First-principles data

Calculations on RbAuUTeSe2 (space group Cmcm, No. 63) with r2SCAN+rVV10 yield a volume per atom of 30.7 Å^3/atom.

Calculations on Ca3Cu2Sn2P4 (space group P-3m1, No. 164) with r2SCAN+rVV10 yield a volume per atom of 21.6 Å^3/atom.

Calculations on SrCa2Se3 (space group P-3m1, No. 164) with r2SCAN+rVV10 yield a volume per atom of 27.3 Å^3/atom.

Calculations on MgAg3ZnAl (space group Cmcm) with r2SCAN meta-GGA yield a volume per atom of 16.6 Å^3/atom.